Calculated properties

When a (100) slab of SrCuGa₂Al [I-4m2, No. 119] (10.5 Å thick) is calculated with r²SCAN, the mean distance to the nearest neighbour is 2.656 Å, the distance between the film's outermost nuclei is 8.800 Å and the shortest distance between two atoms is 2.434 Å.

When a (100) slab of ordered MnP₀.₅As₀.₅ [Pmn2₁, No. 31] (9.7 Å thick) is calculated with GGA-PBEsol, the mean distance to the nearest neighbour is 2.282 Å, the distance between the film's outermost nuclei is 8.367 Å and the shortest distance between two atoms is 2.227 Å.

We ran GGA-PBEsol on a (110) slab of Ti₅WMn₄ [P4/mmm, No. 123] (8.4 Å thick) and found that its mean distance to the nearest neighbour is 2.495 Å, its distance between the film's outermost nuclei is 6.412 Å and its shortest distance between two atoms is 2.439 Å.

When a (11-20) slab of hexagonal vanadium disilicide (5.3 Å thick) is calculated with r²SCAN, the mean distance to the nearest neighbour is 2.446 Å, the distance between the film's outermost nuclei is 4.403 Å and the shortest distance between two atoms is 2.395 Å.

When a (100) film of CuAsSe2 (about 8 Å thick (on the ordered crystal's own axes), with Bi for the outermost As) is calculated with GGA-PBEsol, the mean distance to the nearest neighbour is 2.393 Å, the height between the outermost atoms is 6.220 Å and the distance from a replaced site to the nearest atom of the rest of the film is 2.627 Å.

When a (11-20) slab of ordered Hg₀.₈Zn₀.₂Se₀.₄Te₀.₆ [R3m, No. 160] (4.4 Å thick) is calculated with r²SCAN, the mean distance to the nearest neighbour is 2.623 Å, the distance between the film's outermost nuclei is 3.030 Å and the shortest distance between two atoms is 2.378 Å.

We ran r²SCAN on the (100) surface of BaIr2Sn2 [P4/nmm] (6.8 Å film) and found that its mean distance to the nearest neighbour is 2.758 Å, its distance between the film's outermost nuclei is 4.885 Å and its shortest distance between two atoms is 2.555 Å.

When the (010) surface of LaSbP2 [Cm] (15.9 Å film) is calculated with r²SCAN, the mean distance to the nearest neighbour is 2.633 Å and the distance between the film's outermost nuclei is 14.50 Å.

We ran r²SCAN on the (10-10) surface of Co3PtNi3 [P63/m] (11.5 Å film) and found that its mean distance to the nearest neighbour is 2.429 Å, its distance between the film's outermost nuclei is 10.78 Å and its shortest distance between two atoms is 2.352 Å.

When a (111) slab of Cs₂ThCl₆ [Fm-3m, No. 225] (18.5 Å thick) is calculated with HSE, the mean distance to the nearest neighbour is 2.921 Å, the distance between the film's outermost nuclei is 15.67 Å and the shortest distance between two atoms is 2.667 Å.

When a (100) slab of Y₃Pd₂ [P4/mbm, No. 127] (3.8 Å thick) is calculated with r²SCAN, the mean distance to the nearest neighbour is 2.758 Å, the distance between the film's outermost nuclei is 2.704 Å and the shortest distance between two atoms is 2.712 Å.

We ran r²SCAN on the (11-20) surface of RbIrTe2 [R-3m] (10.3 Å film) and found that its mean distance to the nearest neighbour is 2.863 Å, its distance between the film's outermost nuclei is 9.645 Å and its shortest distance between two atoms is 2.537 Å.